C14H26Mo2N3NaO17 (No. 1) by r2SCAN+U+rVV10 shifted to the HSE06 gap -> refractive index at long wavelengths 1.75, electronic permittivity 3.07, refractive index at 589 nm 1.80, birefringence at long wavelengths 0.105, birefringence at 589 nm 0.147, Abbe number 21
SrCaCrP2O8 (No. 2) by r2SCAN+U -> field gradient Vzz (Sr) 3.11 ×10²¹ V/m², field gradient's asymmetry (Sr) 0.56, quadrupole coupling size (Sr) 23.0 MHz, highest NQR line (Sr) 3.73 MHz, field gradient Vzz (Ca) -1.58 ×10²¹ V/m², field gradient's asymmetry (Ca) 0.34
Mg2Sb (magnesium antimonide) (No. 12) by r²SCAN -> plasma frequency 5.24 eV, rms Fermi velocity 8.99 ×10⁵ m/s, resistivity times mean free path 17.0 ×10⁻¹⁶ Ω m², lowest plasma frequency 3.61 eV, highest plasma frequency 6.10 eV, resistivity times mean free path along best axis 13.0 ×10⁻¹⁶ Ω m²
CaCuSi3 (calcium copper silicide) (No. 107) by r²SCAN -> resistivity times mean free path along worst axis 55.2 ×10⁻¹⁶ Ω m²